Computed values

Formula	Space group	Case	Method	Remark	Substitutional energy [eV]
CaGe2O5	Pbam	C substituting for O (site 3 of 4), 1 in 20	r2SCAN meta-GGA	-	7.08
SrMgZnGa2	I-4m2	Li substituting for Ga, 1 in 10	DFT (PBEsol)	-	1.00
PtPb₂	I4/mcm	arsenic atom occupying a lead lattice site (As_Pb), 1 out of 16	WC	doubtful: it includes the strain energy of another functional's geometry	0.32
HfTiAl₂	P4/mmm	zirconium atom occupying a hafnium lattice site (Zr_Hf), 1 out of 8	DFT-LDA	doubtful: it includes the strain energy of another functional's geometry	-0.17